## am-SiO2 with a surface OH concentration of 4.1 per nm², surface O atom (bonded to H and Si, and to Hf of the adsorbate; donating an H bond to O; 1.2 Å below the adsorbate-free surface's top heavy atom; one of 2 alike) beside intact adsorbed HfBr4, θ = 0.69 nm⁻²
r2SCAN on r2SCAN+rVV10 geometries results
remark: one small patch, and a learned potential made the glass; the surface is metastable, as it has a lower form
Bader charge of O (ground state): -1.48 e
Bader charge of O (with the core hole, counting its charge): -0.90 e

## Al1 N1, N_{Al}, charge +3, spin 1/2, about Cs symmetry, nucleus: Al with 4 N at 1.88 to 1.90 Å, 4.6 Å from the atom with the most spin, mean of 2 alike
HSE06 results
quadrupole coupling eQVzz/h of ²⁷Al: 2.01 MHz
field-gradient asymmetry η: 0.66
net spin on the atom (in its Voronoi cell): 0.004 electrons
net s spin on the atom (in its PAW sphere): 0.001 electrons
net p spin on the atom (in its PAW sphere): 0.002 electrons
net d spin on the atom (in its PAW sphere): 0.001 electrons